{"compound": "AuCu3-type ScGa3", "system": "in the ScAl3 lattice", "method": "DFT (r2SCAN)", "electronic density of states near the Fermi level (within about 0.2 eV) [states/eV per atom]": 0.414, "Drude ħω_p (rms average over x, y and z) [eV]": 7.152, "direction-averaged ρλ [10⁻¹⁶ Ω m²]": 8.914}
{"compound": "A15 Nb3Ir", "method": "WC", "electronic density of states near the Fermi level (within about 0.2 eV) [states/eV per atom]": 0.679}
{"compound": "hexagonal Ti2Sn", "space_group": "P63/mmc", "method": "DFT-PBE", "remark": "doubtful", "electronic density of states near the Fermi level (within about 0.2 eV) [states/eV per atom]": 0.650}
{"compound": "L12 LaPd3", "space_group": "Pm-3m", "system": "(001)-plane biaxial strain: -1.2%", "method": "DFT-PBE", "remark": "doubtful", "electronic density of states near the Fermi level (within about 0.2 eV) [states/eV per atom]": 0.245}
{"compound": "tetragonal RuIr", "space_group": "P4/mmm", "system": "in the NbIr lattice", "method": "DFT (r2SCAN)", "electronic density of states near the Fermi level (within about 0.2 eV) [states/eV per atom]": 1.095, "average Fermi velocity [10⁵ m/s]": 6.098}
{"compound": "tetragonal IrO2", "space_group": "P42/mnm", "method": "SCAN", "electronic density of states near the Fermi level (within about 0.2 eV) [states/eV per atom]": 0.473}
{"compound": "tetragonal HfVCSi", "space_group": "P4/mmm", "system": "in the HfZrCSi lattice", "method": "DFT-PBEsol", "electronic density of states near the Fermi level (within about 0.2 eV) [states/eV per atom]": 0.739, "average Fermi velocity [10⁵ m/s]": 2.741, "spin polarization near the Fermi level [%]": 31.48, "max. atomic spin moment m_s [Bohr magnetons]": 0.544}
{"compound": "rhombohedral MoTiC2", "space_group": "R-3m", "system": "in the MoVC2 lattice", "method": "WC", "electronic density of states near the Fermi level (within about 0.2 eV) [states/eV per atom]": 0.318, "average Fermi velocity [10⁵ m/s]": 5.555}